Calculated properties

Compound & System & Method & Remark & Mean cation Bader charge in cation plane 1 [e] & Mean cation Bader charge in cation plane 2 [e] & Mean cation Bader charge in cation plane 3 [e] & Mean cation Bader charge in cation plane 4 [e] & Mean cation Bader charge in cation plane 5 [e] & Mean cation Bader charge in cation plane 6 [e] \\
\hline
short-circuited MIM structure (insulator: wurtzite GaN(0001), electrodes: WSi$_2$(110)) & 8 cation planes thick, tetragonal WSi2 strained to fit the film, abrupt single-domain model, planes counted from the interface that the polarization points away from & r²SCAN+rVV10 & not checked against measurements; the electrode is strained by up to 6.1%; an electrode reconstructed & 1.60 & 1.60 & 1.62 & 1.62 & 1.62 & 1.62 \\
a shorted capacitor of polar (Pca21) Hf0.5Zr0.5O2 (111) between Rh(111) electrodes & 6 cation planes thick, ordered alloy, fcc Rh strained to fit the film, abrupt single-domain model, polarization counted from cubic fluorite, polarized from bottom to top, with one O vacancy just under cation plane 3 from the bottom (by its place in the cubic fluorite), on a site that is fourfold in the bulk, one per 45 Å², neutral cell, planes counted from the interface that the polarization points away from & r²SCAN+rVV10 & not checked against measurements & 2.58 & 2.64 & 2.48 & 2.67 & 2.67 & 2.53 \\
shorted parallel-plate capacitor made of (0001)-oriented WZ AlN and (101)-oriented, oxygen-terminated RuO$_2$ electrodes & 8 cation planes thick, rutile RuO2 strained to fit the film, single domain, planes counted from the interface that the polarization points away from & r²SCAN+rVV10 & not checked against measurements; an electrode reconstructed; an interface reacted & 2.42 & 2.40 & 2.40 & 2.40 & 2.40 & 2.40 \\
Ag/o-Hf$_{0.5}$Zr$_{0.5}$O$_2$/Ag stack in short circuit ((001)-oriented Pca2_1 film, (111)-oriented metal) & 8 cation layers, ordered alloy, fcc Ag strained to match the film, abrupt interfaces, single domain, polarization referenced to cubic fluorite, layers numbered along the polarization direction & r²SCAN+rVV10 & not checked against measurements & 2.58 & 2.66 & 2.67 & 2.67 & 2.67 & 2.67 \\
a shorted capacitor of tetragonal (P4mm) BaTiO3 (001) between V(001) electrodes & 17 cation planes thick, ending in BaO, bcc V strained to fit the film, abrupt single-domain model, polarity named as it started, planes counted from the interface that the polarization points away from & r²SCAN+rVV10 & not checked against measurements; the electrode is strained by up to 5.9%; the film lost most of its polarization as it relaxed & 1.42 & 2.21 & 1.56 & 2.26 & 1.56 & 2.27 \\
short-circuited MoSi$_2$(001)/Hf$_{0.5}$Zr$_{0.5}$O$_2$(001)/MoSi$_2$(001) capacitor with a ferroelectric Pca2_1 film and Si-terminated electrodes & 8 cation planes thick, ordered alloy, tetragonal MoSi2 strained to fit the film, abrupt single-domain model, polarization counted from cubic fluorite, polarized from bottom to top, with one O vacancy in the outermost layer at the bottom interface, one per 53 Å², neutral cell, planes counted from the interface that the polarization points away from & r²SCAN+rVV10 & not checked against measurements & 2.51 & 2.67 & 2.67 & 2.67 & 2.67 & 2.67 \\
a shorted capacitor of wurtzite Zn0.67Mg0.33O (0001) between Ta-ended TaN(111) electrodes & 8 cation planes thick, ordered alloy with zigzag chains of the rarer cation, rock-salt TaN strained to fit the film, single domain, planes counted from the interface that the polarization points away from & r²SCAN+rVV10 & not checked against measurements; an interface reacted & 0.98 & 1.40 & 1.41 & 1.41 & 1.41 & 1.40 \\
MFM capacitor at 0 V (ferroelectric: tetragonal P4mm BaTiO$_3$ (001), both electrodes: Al (001)) & 17 cation planes thick, ending in BaO, fcc Al strained to fit the film, abrupt single-domain model, planes counted from the interface that the polarization points away from & r²SCAN+rVV10 & not checked against measurements; an electrode reconstructed & 1.48 & 2.22 & 1.56 & 2.26 & 1.56 & 2.27 \\